Simulation summary

We ran DFT-PBEsol on a (110) superlattice composed of the perovskites SrTiO3 and SrZrO3 (1 cation planes alternating with 1, P21 cell under zero external stress) (remark: not checked against measurements) and found that its minimum Γ-point optical phonon wavenumber (40-atom cell, without LO/TO splitting) is 64 cm^-1 and its frequency of the highest zone-center optical mode (40 atoms per cell, no LO/TO splitting) is 804 cm^-1.
We ran DD-PBE0 on r²SCAN geometries on an extra Cu atom in amorphous Si3N4 (charge +1, Fermi level at mid-gap, mean over cells' lowest sites) (remark: not checked against measurements; a learned potential made the glass; the guest binds to a flaw of the glass in some cells) and found that its solution energy relative to a free copper atom is -2.32 eV.
We ran ωB97M-V//ωB97X-D3(BJ) on the gas-phase reaction Mo(MeCp)(CO)(NO) + Si(NH2)4 → MoH(NHSi(NH2)3)(MeCp)(CO)(NO) (second reactant: a molecular model of an amino group; surface modeled: silicon nitride) and found that its Eckart-barrier tunneling enhancement factor at the highest saddle point at 100 °C is 1, its Eckart-barrier tunneling enhancement factor at the highest saddle point at 200 °C is 1, its Eckart-barrier tunneling enhancement factor at the highest saddle point at 300 °C is 1 and its Eckart-barrier tunneling enhancement factor at the highest saddle point at 400 °C is 1.
When an O atom (bonded to 1 In, 1 Ga and 1 Zn at 1.81 to 2.12 Å) in a-InGaZnO (In:Ga:Zn = 5:1:3) (quenched sample no. 3, free of defects) is calculated with HSE06 on r²SCAN geometries (remark: such values missed their lab check; a learned potential made the glass), the C_Q(¹⁷O) is 5.54 MHz.
When an O atom (bonded to 1 In and 2 Ga; 3.57 Å from the defect) at interstitial H (charge -1; as a hydroxyl; nearest metals Ga at 2.4 Å, Zn at 2.4 Å, Ga at 2.6 Å, In at 2.8 Å and Zn at 2.9 Å) in a-InGaZnO (In:Ga:Zn = 2:2:1) is calculated with HSE06 on r²SCAN geometries (remark: such values missed their lab check; a learned potential made the glass; it may ionize in a larger cell; metals trap two of the electrons, and in HSE06 such forms are almost never as stable as charge +1), the C_Q(¹⁷O) is 5.38 MHz.
We ran DFT-PBEsol on wurtzite Al0.67Sc0.33N alloyed with Ga at 16.7% of the cation sites ((0001) thin film under -1% biaxial strain, one quasirandom Al24Sc16Ga8N48 supercell, monodomain state) (remark: not checked against measurements) and found that its C11 is 297 GPa, its C12 is 152 GPa, its C13 is 131 GPa, its C33 is 224 GPa and its C44 is 83 GPa.
When the reaction MoCl5 → MoCl4* + Cl* at a full inhibitor layer of (dimethylamino)trimethylsilane (bound by SiMe3(NMe2) + H* → SiC3H9* + C2H7N; 3.4 per nm²) on a-TiO2 with an OH site density of 4.1 sites/nm² (1.46 nm² supercell, gas pressure 10 Pa) is calculated with transition-state theory on HSE06-D3(BJ)//r²SCAN+rVV10 (remark: not checked against measurements; from a constrained structure, not a true saddle; one patch of a glass that a learned potential made; the top may be a constrained point on the way into the layer; with estimated vibrations), the log10 of the rate constant from the adsorbed state in s⁻¹ at 400 °C is 7.5.
We ran r²SCAN+rVV10 on the Ag(111) surface carrying 1.2 adsorbed iodine atoms per nm², with no termination before adsorption (surface area of 0.86 nm² per cell) and found that its average Bader charge of added I at an fcc hollow site, bonded to 3 Ag is -0.34 e and its d_avg(I–Ag) for fcc-hollow I adatoms each bound to 3 Ag is 2.889 Å.